First-principles data

L12 TiAl3 (space group Pm-3m), (111) surface, 11.4 Å film | OFR2 | WF 4.4 eV
Sc4AsTe3 (space group I4/mmm), Br_Te center (site 1 of 2), on 1 of 12 sublattice sites | DFT-r2SCAN | density of states within about 0.4 eV of the Fermi energy 0.620 states/eV per atom
Y3NiIn5 (space group P-62m), (10-10) surface, 6.4 Å film | HSEsol (remark: doubtful) | density of states within about 0.2 eV of the Fermi energy 0.660 states/eV per atom
ZrSnSSe3 (space group Pm) | r2SCAN+D3(BJ) | calculated electronic band gap 0.8 eV
ZrCo2Al (space group Fm-3m), Pb_Al center, on 1 of 8 sublattice sites | DFT (LDA) (remark: doubtful: it includes the strain energy of another functional's geometry) | substitution energy 2.0 eV
Zr2TaSi2 (space group P4/mbm), (100)-oriented surface, 13.7 Å thick layer | DFT-r2SCAN | WF 3.7 eV
Co2Ni3As2, (010) film, about 11 Å thick, orientation given in the ordered crystal's axes, with iron in place of the outermost cobalt | PBEsol+DMFT | largest local d moment surviving at long times in the paramagnet 2.312 μB | largest instantaneous d-electron local moment 2.586 μB
AuAg4Al (space group Cmmm) | DFT-r2SCAN | density of states within about 0.4 eV of the Fermi energy 0.284 states/eV per atom
Ag2HgSiS4 (space group Pmn21) | DFT-HSE06 | a 7.699 Å | lattice parameter b 7.075 Å | c 6.626 Å | ρ 5.270 g/cm^3 | average nearest-neighbour interatomic distance 2.285 Å | average distance between Si and its 4 nearest neighbours 2.133 Å
BaScSi (space group P4/nmm), (100)-oriented surface, 9.5 Å thick layer | WC | density of states within about 0.2 eV of the Fermi energy 1.234 states/eV per atom
Pt5Cu2Ga (space group Pbam), (100)-oriented surface, 5.4 Å thick layer | BEEF-vdW | density of states within about 0.2 eV of the Fermi energy 0.928 states/eV per atom
InGaAl2N4 (space group Amm2), As_N center (next to 2 Al and 2 Ga), on 1 of 32 sublattice sites | MACE-MPA-0+D3(BJ) (machine-learned potential) | substitution energy 2.2 eV
SC16 gallium monoarsenide (space group Pa-3), W_Ga center, on 1 of 16 sublattice sites | N12 | calculated HOMO-LUMO gap 0.000 eV
LaAg2Zn2, (100) film, about 8 Å thick (on the ordered crystal's own axes), with Hg for the outermost Ag | DFT-HSE06 | calculated electronic band gap 0.0 eV
chromium tetraphosphide, (001) film, ~11 Å thick | PBEsol+DMFT | largest local d moment surviving at long times in the paramagnet 1.568 μB | largest instantaneous d-electron local moment 2.358 μB
InGa2AlO6 (space group R-3), (11-20)-oriented surface, 10.3 Å thick layer | TM | CBM depth below vacuum 5.0 eV